filled skutterudite LaOs4P12 (space group Im-3, #204), after r2SCAN structural relaxation by r2SCAN meta-GGA -> specific Sharvin conductance, (001) plane 0.167 ×10¹⁵ S/m², specific Sharvin conductance, (110) plane 0.173 ×10¹⁵ S/m², specific Sharvin conductance, (111) plane 0.177 ×10¹⁵ S/m²
L21 Ni2CuSb, after r2SCAN structural relaxation by HSE06 hybrid DFT (remark: the lattice has imaginary phonons at 295 K in one or more functionals) -> specific Sharvin conductance, (001) plane 0.993 ×10¹⁵ S/m², specific Sharvin conductance, (110) plane 0.967 ×10¹⁵ S/m², specific Sharvin conductance, (111) plane 0.989 ×10¹⁵ S/m²
Ni2VAl (space group Fm-3m, #225) by HSE06 hybrid DFT (remark: not checked against measurements; the lattice has imaginary phonons at 295 K in one or more functionals; this method has a lower state, which isn't used) -> specific Sharvin conductance, (001) plane 0.604 ×10¹⁵ S/m², specific Sharvin conductance, (110) plane 0.643 ×10¹⁵ S/m², specific Sharvin conductance, (111) plane 0.673 ×10¹⁵ S/m², mean ballistic G/A, averaged over all planes 0.646 ×10¹⁵ S/m²
Li2AuIn (space group F-43m, #216) by LAK (remark: not checked against measurements) -> specific Sharvin conductance, (001) plane 0.775 ×10¹⁵ S/m², specific Sharvin conductance, (110) plane 0.754 ×10¹⁵ S/m², specific Sharvin conductance, (111) plane 0.770 ×10¹⁵ S/m², mean ballistic G/A, averaged over all planes 0.766 ×10¹⁵ S/m²
Na2In (space group C222_1, #20), r2SCAN cell and atomic positions, with b > c > a by GGA-PBEsol (remark: its Fermi surface is small, so slight doping could change this greatly) -> specific Sharvin conductance, (001) plane 0.0460 ×10¹⁵ S/m², specific Sharvin conductance, (100) plane 0.0454 ×10¹⁵ S/m², specific Sharvin conductance, (010) plane 0.0387 ×10¹⁵ S/m², specific Sharvin conductance, (110) plane 0.0433 ×10¹⁵ S/m², specific Sharvin conductance, (101) plane 0.0458 ×10¹⁵ S/m², specific Sharvin conductance, (011) plane 0.0450 ×10¹⁵ S/m²
ruthenium diboride (space group Pmmn, #59), r2SCAN cell and atomic positions, with b > c > a by LAK -> specific Sharvin conductance, (001) plane 0.305 ×10¹⁵ S/m², specific Sharvin conductance, (100) plane 0.311 ×10¹⁵ S/m², specific Sharvin conductance, (010) plane 0.485 ×10¹⁵ S/m², specific Sharvin conductance, (110) plane 0.348 ×10¹⁵ S/m², specific Sharvin conductance, (101) plane 0.325 ×10¹⁵ S/m², specific Sharvin conductance, (011) plane 0.406 ×10¹⁵ S/m²
Y3Cu4Ge4 (space group Immm), r2SCAN structure, axes a < b < c by r2SCAN + SOC -> specific Sharvin conductance, (111) plane 0.285 ×10¹⁵ S/m²
ScGe2 (space group Cmcm) by RPBE (remark: not checked against measurements) -> specific Sharvin conductance, (111) plane 0.611 ×10¹⁵ S/m², mean ballistic G/A, averaged over all planes 0.579 ×10¹⁵ S/m²
B2 MgAu (space group Pm-3m, #221) by GGA-PBEsol (remark: not checked against measurements) -> specific Sharvin conductance, (001) plane 0.830 ×10¹⁵ S/m², specific Sharvin conductance, (110) plane 0.861 ×10¹⁵ S/m², specific Sharvin conductance, (111) plane 0.906 ×10¹⁵ S/m², mean ballistic G/A, averaged over all planes 0.863 ×10¹⁵ S/m²
MoSn2 (space group P6_222, #180), after r2SCAN structural relaxation by r2SCAN + SOC -> specific Sharvin conductance, (0001) plane 0.131 ×10¹⁵ S/m², specific Sharvin conductance, (10-10) plane 0.281 ×10¹⁵ S/m², specific Sharvin conductance, (11-20) plane 0.282 ×10¹⁵ S/m², specific Sharvin conductance, (10-11) plane 0.274 ×10¹⁵ S/m²
B2 PdAl (space group Pm-3m, #221) by r2SCAN + SOC (remark: not checked against measurements) -> specific Sharvin conductance, (001) plane 0.899 ×10¹⁵ S/m², specific Sharvin conductance, (110) plane 0.917 ×10¹⁵ S/m², specific Sharvin conductance, (111) plane 0.953 ×10¹⁵ S/m², mean ballistic G/A, averaged over all planes 0.920 ×10¹⁵ S/m²
RbAu4In6 (space group P-6m2, #187), after r2SCAN structural relaxation by GGA-PBEsol -> specific Sharvin conductance, (0001) plane 0.513 ×10¹⁵ S/m², specific Sharvin conductance, (10-10) plane 0.363 ×10¹⁵ S/m², specific Sharvin conductance, (11-20) plane 0.367 ×10¹⁵ S/m², specific Sharvin conductance, (10-11) plane 0.486 ×10¹⁵ S/m²
SrMgPt (space group Pnma, #62), after r2SCAN structural relaxation, unit cell with b < a < c by HSE06 hybrid DFT -> specific Sharvin conductance, (111) plane 0.365 ×10¹⁵ S/m²
TiNiSi-type LaPtSn (space group Pnma, #62), after r2SCAN structural relaxation, unit cell with b < a < c by LAK -> specific Sharvin conductance, (111) plane 0.411 ×10¹⁵ S/m²
Y2Ir3Si5 (space group Ibam), r2SCAN structure, axes c < a < b by r2SCAN + SOC -> specific Sharvin conductance, (111) plane 0.210 ×10¹⁵ S/m²
CaAuIn2 (space group Cmcm, #63), r2SCAN cell and atomic positions, with b > c > a by r2SCAN meta-GGA -> specific Sharvin conductance, (001) plane 0.361 ×10¹⁵ S/m², specific Sharvin conductance, (100) plane 0.406 ×10¹⁵ S/m², specific Sharvin conductance, (010) plane 0.315 ×10¹⁵ S/m², specific Sharvin conductance, (110) plane 0.397 ×10¹⁵ S/m², specific Sharvin conductance, (101) plane 0.404 ×10¹⁵ S/m², specific Sharvin conductance, (011) plane 0.359 ×10¹⁵ S/m²
NbPtSi (space group Pnma, #62), after r2SCAN structural relaxation, unit cell with b < a < c by HSE06 hybrid DFT -> specific Sharvin conductance, (111) plane 0.365 ×10¹⁵ S/m²
Li2AgIn (space group F-43m, #216) by r2SCAN + SOC (remark: not checked against measurements) -> specific Sharvin conductance, (001) plane 0.769 ×10¹⁵ S/m², specific Sharvin conductance, (110) plane 0.749 ×10¹⁵ S/m², specific Sharvin conductance, (111) plane 0.773 ×10¹⁵ S/m², mean ballistic G/A, averaged over all planes 0.763 ×10¹⁵ S/m²
La11Ni4In9 (space group Cmmm, #65), r2SCAN-optimized geometry with lattice parameters c < a < b by r2SCAN meta-GGA -> specific Sharvin conductance, (111) plane 0.335 ×10¹⁵ S/m²
Al2Ti (space group Cmmm, #65), a < b setting by LAK (remark: not checked against measurements) -> specific Sharvin conductance, (111) plane 0.417 ×10¹⁵ S/m², mean ballistic G/A, averaged over all planes 0.399 ×10¹⁵ S/m²
orthorhombic tungsten monophosphide, after r2SCAN structural relaxation, unit cell with b < a < c by r2SCAN meta-GGA -> specific Sharvin conductance, (111) plane 0.451 ×10¹⁵ S/m²
Hf3Ni4Ge4 (space group Immm, #71), r2SCAN-relaxed structure, a < b < c by GGA-PBEsol -> specific Sharvin conductance, (001) plane 0.127 ×10¹⁵ S/m², specific Sharvin conductance, (100) plane 0.235 ×10¹⁵ S/m², specific Sharvin conductance, (010) plane 0.184 ×10¹⁵ S/m², specific Sharvin conductance, (110) plane 0.227 ×10¹⁵ S/m², specific Sharvin conductance, (101) plane 0.232 ×10¹⁵ S/m², specific Sharvin conductance, (011) plane 0.185 ×10¹⁵ S/m²
CoBe12 (space group I4/mmm, #139), after r2SCAN structural relaxation by GGA-PBEsol -> specific Sharvin conductance, (001) plane 0.380 ×10¹⁵ S/m², specific Sharvin conductance, (100) plane 0.364 ×10¹⁵ S/m², specific Sharvin conductance, (110) plane 0.360 ×10¹⁵ S/m², specific Sharvin conductance, (101) plane 0.392 ×10¹⁵ S/m², specific Sharvin conductance, (111) plane 0.397 ×10¹⁵ S/m²
Sc2Os5B4 (space group Pbam), r2SCAN structure, axes c < a < b by GGA-PBEsol -> specific Sharvin conductance, (111) plane 0.165 ×10¹⁵ S/m²